First-principles data

the Ge5C (100) surface (Imm2) (film 7.6 angstroms in thickness) was studied in PBE, where its surface energy γ equals 0.84 J m-2.
The (11-20) surface of Li4SSe (R-3m) (6.2 Å film) was studied in PBE, where its surface energy γ equals 0.46 J m-2.
the TaCo3 (0001) surface (R-3m) (film 16.4 angstroms in thickness) was studied in PBEsol, where its surface energy γ equals 2.95 J m-2.
Within r2SCAN+D4, the SrAl4 (100) surface (I4/mmm) (film 6.6 angstroms in thickness) (remark: doubtful: it includes the strain energy of another functional's geometry) is found to have a surface energy γ of 1.00 J m-2.
Within SCAN, the (100) surface of LiBeAs (P4/nmm) (14.9 Å film) (remark: doubtful: it includes the strain energy of another functional's geometry) is found to have a surface energy γ of 0.66 J m-2.
Within PBEsol, the Ta2NbN3 (10-10) surface (P-62m) (film 18.0 angstroms in thickness) is found to have a surface energy γ of 3.53 J m-2.
The (10-10) surface of CaGa2 (P63/mmc) (3.8 Å film) was studied in PET-OMat-S (machine-learned potential), where its surface energy γ equals 0.88 J m-2.
the TiTaGe2Si2 (100) surface (C2) (film 8.5 angstroms in thickness) was studied in PBEsol, where its surface energy γ equals 1.91 J m-2.
Within PBEsol, the C49 TiSi2 (001) surface (film 3.6 angstroms in thickness) is found to have a surface energy γ of 1.95 J m-2.
the chalcopyrite CuGaSe2 (110) surface (I-42d) (film 6.0 angstroms in thickness) was studied in PBE, where its surface energy γ equals 0.30 J m-2.
Within PET-MAD-S 1.6 (machine-learned potential), the Ta2Ga3 (100) surface (P4/m) (film 22.1 angstroms in thickness) is found to have a surface energy γ of 1.97 J m-2.
The (10-10) surface of ZrGe (P63/mmc) (13.2 Å film) was studied in PBEsol (remark: doubtful: it includes the strain energy of another functional's geometry), where its surface energy γ equals 1.34 J m-2.
The (110) surface of B2 PdCu (Pm-3m) (6.4 Å film) was studied in MACE-MPA-0 (machine-learned potential), where its surface energy γ equals 1.33 J m-2.
Within PBE+D3(BJ), the Mg3Au (0001) surface (P63/mmc) (film 17.0 angstroms in thickness) (remark: doubtful: it includes the strain energy of another functional's geometry) is found to have a surface energy γ of 1.19 J m-2.
the In2O3 (100) surface (C2/m) (film 19.3 angstroms in thickness) was studied in MACE-MPA-0 (machine-learned potential), where its surface energy γ equals 0.51 J m-2.
Within PBEsol, the (110) surface of NbRu2Al (Fm-3m) (8.7 Å film) (remark: doubtful: it includes the strain energy of another functional's geometry) is found to have a surface energy γ of 2.82 J m-2.
the face-centered cubic Au (111) surface (film 7.2 angstroms in thickness) was studied in PBE, where its surface energy γ equals 0.70 J m-2. When Au (fcc, Fm-3m) is measured, the mean surface energy is 1.4 J/m².
the FeAsS (001) surface (P21/c) (film 5.2 angstroms in thickness) was studied in PW91 (remark: doubtful: it includes the strain energy of another functional's geometry), where its surface energy γ equals 1.25 J m-2.
The (100) surface of VRh2Sn (I4/mmm) (8.0 Å film) was studied in r²SCAN (remark: doubtful: it includes the strain energy of another functional's geometry), where its surface energy γ equals 1.92 J m-2.
Within vdW-DF-cx, the ordered Ti0.5Zr0.5O2 (100) surface (P-421m) (film 4.8 angstroms in thickness) (remark: doubtful: it includes the strain energy of another functional's geometry) is found to have a surface energy γ of 1.16 J m-2.
The (110) surface of CaBrCl (P2/m) (14.2 Å film) was studied in PET-OMAD-S+D3(BJ) (machine-learned potential), where its surface energy γ equals 0.42 J m-2.
the LuAuGe (11-20) surface (P63mc) (film 4.4 angstroms in thickness) was studied in r²SCAN (remark: doubtful: it includes the strain energy of another functional's geometry), where its surface energy γ equals 1.29 J m-2.
Within PBEsol, the Ga3As2Sb (010) surface (Imm2) (film 18.5 angstroms in thickness) is found to have a surface energy γ of 0.69 J m-2.
Within MACE-MPA-0 (machine-learned potential), the Lu2PBi (11-20) surface (R-3m) (film 8.0 angstroms in thickness) is found to have a surface energy γ of 0.99 J m-2.